SnAu₄La (P6/mmm) was studied in PBEsol, where its calculated band gap E_g equals 0.00 eV.

Within HSE06, InAl₃GaBAs₆ (Cm) is found to have a calculated band gap E_g of 0.94 eV.

Pt₃PdCo₄ (I4/mmm) was studied in MACE-MPA-0 (machine-learned potential), where its B_0 equals 222 GPa.

Cu₃InY₂O₆ (C2/m) was studied in r²SCAN, where its volume equals 14.8 Å³/atom.